{"compound": "LaRu₃B₂", "space_group": "P6/mmm", "method": "DFT-r2SCAN", "bulk modulus B [GPa]": 222}
{"compound": "Cr₃B", "space_group": "Pm3̄n", "method": "DFT-r2SCAN", "bulk modulus B [GPa]": 298}
{"compound": "Gd2Pt", "space_group": "Pnma", "method": "DFT-r2SCAN", "bulk modulus B [GPa]": 71}
{"compound": "LaAg2Sn", "space_group": "Fm-3m", "method": "DFT-PBE", "bulk modulus B [GPa]": 66}
{"compound": "ZnTa2O6", "space_group": "Pbcn", "method": "DFT-r2SCAN", "bulk modulus B [GPa]": 182}
{"compound": "Ca₂Pd₂In", "space_group": "P4/mbm", "method": "DFT-r2SCAN", "bulk modulus B [GPa]": 63}
{"compound": "ThMn₂B₆", "space_group": "Immm", "method": "DFT-r2SCAN", "bulk modulus B [GPa]": 215}
{"compound": "lithium gallium oxide", "space_group": "I4₁/amd", "method": "DFT-PBE", "bulk modulus B [GPa]": 124}
{"compound": "calcium nitride bromide", "space_group": "R3̄m", "method": "r2SCAN+rVV10", "bulk modulus B [GPa]": 64}
{"compound": "CaHgSi", "space_group": "P6₃/mmc", "method": "r2SCAN+rVV10", "bulk modulus B [GPa]": 59}
{"compound": "Ta₂W₃C₄", "space_group": "P6₃/mmc", "method": "DFT-r2SCAN", "bulk modulus B [GPa]": 342}
{"compound": "LiPd₂Si", "space_group": "Fm3̄m", "method": "DFT-r2SCAN", "bulk modulus B [GPa]": 152}
{"compound": "Ti₂VSb", "space_group": "Ama2", "method": "DFT-r2SCAN", "bulk modulus B [GPa]": 118}
{"compound": "YIr2Si2", "space_group": "I4/mmm", "method": "DFT-r2SCAN", "bulk modulus B [GPa]": 188}
{"compound": "BaGa₂Se₄", "space_group": "Cccm", "method": "r2SCAN+rVV10", "bulk modulus B [GPa]": 32}
{"compound": "LaNi₂Al₅", "space_group": "Immm", "method": "DFT-r2SCAN", "bulk modulus B [GPa]": 101}